First-principles data

formula, symmetry, case, theory, remark, result
monoclinic NiCo₇B₈, Pm, "v_Co× center (site 6 of 7), supercell size: 32 atoms", DFT (r2SCAN), -, N(E) within ~0.4 eV of EF 0.352 states/eV per atom
tetragonal AgPd₄Ca₂Sb₃, P4̄m2, "In_Pd center (site 1 of 3), x_In = 25%", DFT-PBEsol, -, N(E) within ~0.4 eV of EF 0.355 states/eV per atom
Sc3TaCo4, P4/mmm, "neutral Ta-on-Co antisite (8-fold site), 32-atom cell", DFT-PBEsol, -, N(E) within ~0.4 eV of EF 0.844 states/eV per atom; degree of spin polarisation around EF 2.25 %; net spin magnetic moment per cell 6.257 μB; highest spin magnetic moment among all atomic sites 0.819 μB
AgGaAl5, P4/mmm, -, DFT (r2SCAN), -, N(E) within ~0.4 eV of EF 0.359 states/eV per atom
tetragonal Cs₂Cd₂AsBi, P4mm, "Csᵢ× center, supercell size: 24 atoms", DFT-PBEsol, -, N(E) within ~0.4 eV of EF 0.182 states/eV per atom
La2Ni4AgP3, P-4m2, -, HSEsol, -, N(E) within ~0.4 eV of EF 0.346 states/eV per atom
tetragonal Al₃CuPt₄Sr₂, P4̄m2, -, DFT (LDA), -, N(E) within ~0.4 eV of EF 0.446 states/eV per atom
Au7Cd3, C2/m, -, DFT (r2SCAN), -, N(E) within ~0.4 eV of EF 0.269 states/eV per atom
trigonal MoWNb₂Se₈, P3m1, -, DFT (r2SCAN), -, N(E) within ~0.4 eV of EF 0.379 states/eV per atom
Ti3Ga2N, P4132, "P substituting for N, 1 in 4", hybrid DFT (HSE06), -, N(E) within ~0.4 eV of EF 0.482 states/eV per atom
Hf2NiAl3, R-3m, "Nb substituting for Hf, 1 in 8", SG4, -, N(E) within ~0.4 eV of EF 0.787 states/eV per atom
β-zirconium monosilicide, -, "In_Si center, substitution level 1/12", hybrid DFT (HSE06), -, N(E) within ~0.4 eV of EF 0.254 states/eV per atom
Mg3Pt2Au, P4/mmm, -, rev-vdW-DF2, -, N(E) within ~0.4 eV of EF 0.259 states/eV per atom
trigonal BiPt₂Te₃, P3̄m1, "Sb_Bi center, substitution level 1/6", r2SCAN+D3(BJ)+SOC, -, N(E) within ~0.4 eV of EF 0.355 states/eV per atom
tetragonal Sn₂Ba₂S₅O, I4/mmm, -, MN15-L, doubtful, N(E) within ~0.4 eV of EF 0.311 states/eV per atom
tetragonal CuNiCo, P4mm, -, DFT-PBEsol, -, N(E) within ~0.4 eV of EF 1.167 states/eV per atom; degree of spin polarisation around EF -60.33 %; highest spin magnetic moment among all atomic sites 1.685 μB
La5AgSn2, I4/mmm, -, hybrid DFT (HSE06), -, N(E) within ~0.4 eV of EF 0.876 states/eV per atom
La2CuGa4Al3, C222, "Sn substituting for Ga (site 2 of 3), 1 in 12", HISS, -, N(E) within ~0.4 eV of EF 0.243 states/eV per atom
orthorhombic Ni₄YSi, Cmmm, -, SG4, -, N(E) within ~0.4 eV of EF 0.636 states/eV per atom
IrCuB, Fdd2, -, hybrid DFT (HSE06), -, N(E) within ~0.4 eV of EF 0.142 states/eV per atom
monoclinic disilicon carbide (Si₂C), Cm, "N_C center (site 3 of 4), x_N = 12.5%", DFT-PBEsol, -, N(E) within ~0.4 eV of EF 0.178 states/eV per atom
IrSn, P-3m1, "Co substituting for Ir, 1 in 18", GAM, -, N(E) within ~0.4 eV of EF 0.464 states/eV per atom
LaAuSi, P63/mmc, "Cu substituting for Au, 12.5% Cu", hybrid DFT (HSE06), -, N(E) within ~0.4 eV of EF 0.378 states/eV per atom
cubic ruthenium dioxide (RuO₂), Pa3̄, "Sb_Ru center, substitution level 1/8", MS2, -, N(E) within ~0.4 eV of EF 0.529 states/eV per atom
hexagonal ZnPtBa, P6₃/mmc, "Al_Zn center, substitution level 1/12", optB88-vdW, -, N(E) within ~0.4 eV of EF 0.470 states/eV per atom
monoclinic Sc₂FeSiSn, C2/m, -, hybrid DFT (HSE06), -, N(E) within ~0.4 eV of EF 0.353 states/eV per atom
orthorhombic Ga₃YAs₂N₂, Pmm2, -, DFT-PBEsol, -, N(E) within ~0.4 eV of EF 0.122 states/eV per atom; enthalpy of mixing ΔH_mix from the Pmm2 end members YGa₃N₄ and YGa₃As₄ 91.89 meV atom⁻¹
tetragonal In₅PdSc, P4/mmm, "Zr_Sc center, substitution level 1/4", r2SCAN+SOC, -, N(E) within ~0.4 eV of EF 0.382 states/eV per atom
V4AuAlC2, P-6m2, -, DFT-PBEsol, -, N(E) within ~0.4 eV of EF 0.550 states/eV per atom
TiRuNiAl, F-43m, "neutral Al-on-Ru antisite, 32-atom cell", LAK, -, N(E) within ~0.4 eV of EF 0.650 states/eV per atom
tetragonal GaZn₃Ba, I4mm, "v_Ga× center, supercell size: 25 atoms", DFT-PBEsol, -, N(E) within ~0.4 eV of EF 0.509 states/eV per atom
orthorhombic AgCuPd₅Mo, Fmm2, -, hybrid DFT (HSE06), -, N(E) within ~0.4 eV of EF 0.511 states/eV per atom